* KLiTeCl6 (P312): r2SCAN+rVV10 shifted to the HSE06 gap onset of direct absorption at 1 per μm 3.80 eV, calculated onset above band gap 0.00 eV, onset of direct absorption at 10 per μm 3.87 eV, direct absorption at 589 nm 0.00 per μm, efficiency of an ideal solar cell 0.5 μm thick by direct absorption 0.2 %
* Sc2RuAl4Ge2 (I4/mmm): r2SCAN mean interband ε2 from 800 to 2500 nm 24
* ZnCoF4 (No. 15): HSE06 sizes of the largest moments within atomic spheres (Co) 2.65 μB
* Ba2Pd3Bi5 (No. 72): r2SCAN+rVV10 states at Fermi level with spin-orbit coupling 0.42 per eV per atom